First-principles data

According to r2SCAN with HSE06 band edges, the Nb_W defect in scheelite-type BaWO₄ has a zero-phonon line (ZPL) for electron capture at q = 0 of 4.44 eV, a lattice relaxation energy for electron capture by the 0 charge state of 1.01 eV, a mean phonon energy Eph for capture of an electron by the 0 charge state of 57 meV, a Huang–Rhys factor S (lower bound, electron capture, q = 0) of 17.6, a classical nonradiative multiphonon (NMP) barrier for electron capture in charge state 0 of 2.92 eV and a peak emission energy Eem for electron capture at charge 0 (if radiative) of 3.43 eV. According to r2SCAN with HSE06 band edges, the V_Ga defect in orthorhombic SrLaGa₃O₇ (space group Cmm2) (site 4e, (x, y, z) = (0, 0.36, 0.54), μ limit with the lowest defect E_form) has a formation energy at the VBM for charge state +3 of 1.04 eV, a formation energy at the VBM for charge state +2 of 1.40 eV, a formation energy at the VBM for charge state +1 of 2.38 eV, a formation energy at the VBM for charge state 0 of 4.30 eV, a formation energy at the VBM for charge state -1 of 6.42 eV and a formation energy at the VBM for charge state -2 of 8.82 eV. According to DFT-r2SCAN, the Heusler TmAu₂In(111) surface (terminated by In over Au and, on the other side, terminated by Au over Tm) has a γ_avg of 1.10 J/m² and an isotropic part of the mean tensile surface stress of 1.6 N/m. According to DFT-r2SCAN, the rhombohedral ScCrN₂(101̄1) surface (space group R3̄m) (terminated by a half-occupied layer of Sc over N, from the bulk band edges) has a conduction band minimum below the vacuum level of 0.75 eV. According to DFT-HSE06, the (111) surface of UH12C8O6 (space group P-1) (ending in O (out of CO) over H, C, O, H, HCO, C (out of CO) and H, from the bulk band edges) has a conduction band minimum below the vacuum level of 5.12 eV. At the DFT-HSE06 level, a nearest-neighbor B_Si–O_C pair in beta-SiC (remark: shallow levels aren't counted) shows a lowest-energy charge state throughout the bandgap of 1 e. According to DFT-r2SCAN, the (001) surface of ZrCuGeP (space group P4/nmm) (ending in 2 Cu over P and, on the other side, ending in P over Zr) has a γ_avg of 1.63 J/m² and an isotropic part of the mean tensile surface stress of 1.2 N/m. At the r2SCAN+rVV10 level, the (110) surface of AgCuZnGeTe4 (space group I-4) (ending in Te over ZnGe) shows a workfunction of 5.31 eV. According to DFT-HSE06, Sn on Sb's site in Ba2AgSb (space group Fm-3m) has a trap level Et − Ev (0/-1) of 0.00 eV and a trap depth Ec − Et (0/-1) of 0.48 eV. According to r2SCAN+rVV10 with HSE06 band edges, the Li_Mg defect in tetragonal ordered Mg₀.₅Hg₀.₂₅Zn₀.₂₅Se (space group I4̄2m) has a N_unpaired (q = +1) of 0.00, a N_unpaired (q = 0) of 1 and a N_unpaired (q = -1) of 0.00. At the DFT-r2SCAN level, a neutral O vacancy in bixbyite In2O3 (space group Ia-3) (O-rich) shows a formation energy without structural relaxation of 4.20 eV and a change in total magnetic moment of 0.0 Bohr magnetons. At the DFT-HSE06 level, the tetragonal Ca₃SnS₄(110) surface (space group P4/mmm) (terminated by Ca₃SnS₄ over Ca₃SnS₄, from the bulk band edges) shows a conduction band minimum below the vacuum level of 2.60 eV.